First-principles data

r²SCAN gives Sr2Al2O5 (space group C2/m) (remark: doubtful) a hole effective mass (harmonic mean over directions) of 2.172 mₑ.
AM05 gives Zn5S2SeTe2 (space group #8) (remark: doubtful) a hole effective mass (harmonic mean over directions) of 0.240 mₑ.
r2SCAN+rVV10 gives NiSc2S4 (space group C2/m) (remark: not the ground state) a hole effective mass (harmonic mean over directions) of 0.948 mₑ, a polycrystalline shear modulus in the Voigt-Reuss-Hill approximation of 28.56 GPa, a Young's modulus E in the Hill approximation of 71.57 GPa, a highest Γ-point phonon frequency of the simulation cell of 381.4 cm⁻¹, a largest on-site spin moment of 1.459 μ_B and a ν_VRH of 0.253.
PBEsol gives K2Al2Se3S (space group P1) (remark: doubtful: two programs disagree under PBEsol) a hole effective mass (harmonic mean over directions) of 2.128 mₑ.
MS0 gives SnSr3Li4SiN6 (space group #8) (remark: doubtful) a hole effective mass (harmonic mean over directions) of 1.292 mₑ.
r²SCAN predicts that Ga4InN5 (space group #44) (remark: doubtful) has a hole effective mass (harmonic mean over directions) of 0.385 mₑ.
PBEsol gives Ga5PAs4 (space group #82) a hole effective mass (harmonic mean over directions) of 0.100 mₑ, a polycrystalline shear modulus in the Voigt-Reuss-Hill approximation of 45.12 GPa, a Young's modulus E in the Hill approximation of 112.0 GPa, an elastic tensor component C11 of 123.7 GPa and an elastic tensor component C12 of 41.93 GPa.
TASK gives Sr4SSe3 (space group Cmmm) a hole effective mass (harmonic mean over directions) of 0.588 mₑ.